DFT results

* Cl occupying the oxygen site in underdense a-InGaZnO4 (ρ = 5.24 g cm⁻³), charge +1, as a chloride ion, with Cl bonded to Zn at 2.33 Å, In at 2.72 Å, In at 2.83 Å: DFT-r2SCAN (remark: a learned potential made the glass; it settled at another place or with other bonds) highest harmonic wavenumber of the defect with the host atoms frozen 256 cm⁻¹, Bader charge of that Cl -0.69 e